Calculated properties

formula  symmetry  system  method  result
Sr4IrMnO8  P4/mmm  -  PBE+U  cell volume per atom 13.9 Å³/atom
ordered GaTe0.25Se0.5S0.25  R3m  biaxial ε_∥ = +3%, (0001) plane  PET-OMAD-S+D3(BJ) (machine-learned potential)  cell volume per atom 24.3 Å³/atom
InGaO3  R-3  +0.5% axial strain in the [1-100] direction  DFT-PBEsol  unit-cell parameter a 5.259 Å; unit-cell edge length c 14.10 Å; mass per unit volume 6.888 g/cm3; mean nearest-neighbour (NN) spacing 1.988 Å; shortest In nearest-neighbour distance 2.109 Å; maximum distance from In to its first-shell neighbors 2.283 Å
Cd2BiNTe6  P31m  -  DFT-PBE  ΔH_f 0.18 eV atom⁻¹